Calculated properties

Ba3Br2Cl4 (space group Amm2) was studied in GGA-PBEsol, where its mean electronic dielectric constant ε∞ equals 3.504 and its isotropically averaged refractive index n(λ → ∞) equals 1.872.

BaLa2ZnO5 (space group I4/mcm) was studied in r2SCAN+D3(BJ)-ATM, where its mean electronic dielectric constant ε∞ equals 4.460, its isotropically averaged refractive index n(λ → ∞) equals 2.112 and its birefringence Δn (ne − no) equals -0.029.

Within AK13, RbYLuF7 (space group Amm2) is found to have a mean electronic dielectric constant ε∞ of 2.027 and an isotropically averaged refractive index n(λ → ∞) of 1.424.

LiCd2AlSe4 (space group I-4) (under 4 GPa pressure) was studied in r2SCAN+D4, where its mean electronic dielectric constant ε∞ equals 5.474, its isotropically averaged refractive index n(λ → ∞) equals 2.340 and its birefringence Δn (ne − no) equals -0.038.

Within GGA-PBEsol, LuSF (space group P4/nmm) (remark: doubtful) is found to have a mean electronic dielectric constant ε∞ of 6.207 and an isotropically averaged refractive index n(λ → ∞) of 2.491.

Within r2SCAN+D4, Cd3ZnSe4 (space group R3m) (constrained to the Cd3ZnS4 lattice) is found to have a mean electronic dielectric constant ε∞ of 6.435 and an isotropically averaged refractive index n(λ → ∞) of 2.537.

Fr2TlIn3Cl6 (space group Amm2) was studied in GGA-PBEsol, where its mean electronic dielectric constant ε∞ equals 3.979 and its isotropically averaged refractive index n(λ → ∞) equals 1.995.

delafossite YCuO2 (space group R-3m) was studied in SOGGA, where its mean electronic dielectric constant ε∞ equals 5.072, its isotropically averaged refractive index n(λ → ∞) equals 2.252 and its birefringence Δn (ne − no) equals -0.138.

Within GGA-PBEsol, Ca2PtO4 (space group Imma) (remark: doubtful) is found to have a mean electronic dielectric constant ε∞ of 4.762, an orientation-averaged phonon thermal conductivity at 300 K of 12.86 W m-1 K-1, a mean κ_lat of the monoisotopic crystal at T = 300 K of 12.96 W m-1 K-1 and an isotropically averaged refractive index n(λ → ∞) of 2.182.

Within GGA-PBEsol, Ca5MgTe6 (space group P31m) is found to have a mean electronic dielectric constant ε∞ of 5.361 and an isotropically averaged refractive index n(λ → ∞) of 2.315.

CsKBrI (space group R3m) was studied in GGA-PBEsol, where its mean electronic dielectric constant ε∞ equals 2.817, its isotropically averaged refractive index n(λ → ∞) equals 1.678 and its birefringence Δn (ne − no) equals 0.006.

Within GGA-PBEsol, SrGe2Te3 (space group P-3m1) (remark: doubtful) is found to have a mean electronic dielectric constant ε∞ of 20.48 and an isotropically averaged refractive index n(λ → ∞) of 4.525.

MgV2S6 (space group C2/m) was studied in r²SCAN (remark: doubtful), where its mean electronic dielectric constant ε∞ equals 9.060 and its isotropically averaged refractive index n(λ → ∞) equals 3.010.

Within GGA-PBEsol, CaInI3 (space group Cmcm) is found to have a mean electronic dielectric constant ε∞ of 5.352 and an isotropically averaged refractive index n(λ → ∞) of 2.313.

MgCd4TeS4 (space group Imm2) was studied in GGA-PBEsol (remark: doubtful), where its mean electronic dielectric constant ε∞ equals 6.348 and its isotropically averaged refractive index n(λ → ∞) equals 2.520.

Cs2SnI3Br (space group I4mm) was studied in r²SCAN (remark: doubtful: two programs disagree under PBEsol), where its mean electronic dielectric constant ε∞ equals 4.925 and its isotropically averaged refractive index n(λ → ∞) equals 2.219.

Ca3SnF2 (space group Cmcm) was studied in GGA-PBEsol (remark: doubtful), where its mean electronic dielectric constant ε∞ equals 10.82 and its isotropically averaged refractive index n(λ → ∞) equals 3.289.

Na3AlAs2 (space group Ibam) was studied in r2SCAN+D3(BJ)-ATM, where its mean electronic dielectric constant ε∞ equals 6.428 and its isotropically averaged refractive index n(λ → ∞) equals 2.535.

gallium(II) oxide (space group Imm2) was studied in r2SCAN+D3(BJ)-ATM, where its mean electronic dielectric constant ε∞ equals 4.092 and its isotropically averaged refractive index n(λ → ∞) equals 2.023.

Within GGA-PBEsol, Na4BaP2 (space group R-3m) (remark: doubtful) is found to have a mean electronic dielectric constant ε∞ of 8.497 and an isotropically averaged refractive index n(λ → ∞) of 2.915.

Within GGA-PBEsol, MgZnCuInS4 (space group I-4) (+2.25% [001]/[110] shear strain) (remark: doubtful) is found to have a mean electronic dielectric constant ε∞ of 7.014 and an isotropically averaged refractive index n(λ → ∞) of 2.648.

Ca4Cl5F3 (space group Pm) was studied in r²SCAN, where its mean electronic dielectric constant ε∞ equals 2.845 and its isotropically averaged refractive index n(λ → ∞) equals 1.687.

La5LiS8 (space group I-4) was studied in r²SCAN, where its mean electronic dielectric constant ε∞ equals 6.888, its isotropically averaged refractive index n(λ → ∞) equals 2.624 and its birefringence Δn (ne − no) equals 0.024.

Mg2PbSnTe4 (space group Pmm2) was studied in GGA-PBEsol (remark: doubtful), where its mean electronic dielectric constant ε∞ equals 19.45 and its isotropically averaged refractive index n(λ → ∞) equals 4.410.

AcCuOTe (space group P4/nmm) ((001) biaxial strain, ε = -1%) was studied in r²SCAN, where its mean electronic dielectric constant ε∞ equals 7.393 and its isotropically averaged refractive index n(λ → ∞) equals 2.719.

Within r2SCAN+D3(BJ), Fr2Ga2Sb2O (space group C2/m) (remark: doubtful) is found to have a mean electronic dielectric constant ε∞ of 7.996 and an isotropically averaged refractive index n(λ → ∞) of 2.828.

Ca4Mg2SSe5 (space group C2/m) was studied in r²SCAN, where its mean electronic dielectric constant ε∞ equals 5.234 and its isotropically averaged refractive index n(λ → ∞) equals 2.288.

BaRuCdH6 (space group Cm) was studied in GGA-PBEsol (remark: doubtful), where its mean electronic dielectric constant ε∞ equals 6.250 and its isotropically averaged refractive index n(λ → ∞) equals 2.500.

KRbAg2O4 (space group Amm2) (under 10 GPa pressure) was studied in GGA-PBEsol (remark: doubtful), where its mean electronic dielectric constant ε∞ equals 5.168 and its isotropically averaged refractive index n(λ → ∞) equals 2.273.

CdPbF6 (space group R-3) was studied in N12, where its mean electronic dielectric constant ε∞ equals 2.550, its isotropically averaged refractive index n(λ → ∞) equals 1.597 and its birefringence Δn (ne − no) equals 0.036.

Rb2PdClF2Br (space group Amm2) was studied in GGA-PBEsol, where its mean electronic dielectric constant ε∞ equals 3.096 and its isotropically averaged refractive index n(λ → ∞) equals 1.760.

Be2ZnCdSe4 (space group Pm) was studied in GGA-PBEsol, where its mean electronic dielectric constant ε∞ equals 6.873 and its isotropically averaged refractive index n(λ → ∞) equals 2.622.